Computed values

formula, space group, theory, result
MgPd3TlSb, P3m1, r²SCAN+rVV10, E_f -0.4 eV/atom
Zn5Ga2O8, R3m, r²SCAN, calculated energy band gap 1.4 eV